First-principles data

With r2SCAN+rVV10, we obtain for pyridine adsorbed on clean TiN(100) (cell footprint 1.16 nm²) a shift in the slab cell's dipole moment caused by adsorption (positive end towards vacuum counted as positive) of -0.31 e Å, an adsorption-induced change in work function, ΔW of 0.45 eV, a ZPE correction to the adsorption energy of -0.04 eV and a molar entropy of adsorption (harmonic) at 250 °C and 1 bar of -192 J/(mol K).